DFT results

LAK on r2SCAN geometries predicts that an O atom (bonded to 2 In and 1 Zn; to 2 In and 2 Zn without the defect; 2.70 Å from the defect) at an O vacancy holding one H (charge -1; as H on metal; the missing O was bonded to 1 In, 1 Ga and 2 Zn; nearest metals Zn at 1.9 Å, Zn at 2.1 Å, In at 2.7 Å, Ga at 2.7 Å and Zn at 3.1 Å) in a-InGaZnO$_4$ (remark: such values missed their lab check; a learned potential made the glass; metals trap two of the electrons, and in HSE06 such forms are almost never as stable as charge +1) has a ¹⁷O quadrupole coupling C_Q (eQV_zz/h) of 4.02 MHz.